Simulation summary

[GGA-PBEsol] La8Mg2P3S6 [R-3m]: energy of formation = -1.85 eV/atom
[r²SCAN] Li4NiGa2 [R-3m]: energy of formation = -0.27 eV/atom
[HSE] Li2Ga3N3H2 [R3m]: energy of formation = -0.47 eV/atom
[GGA-PBEsol] AlTi4N3 MAX phase: energy of formation = -1.63 eV/atom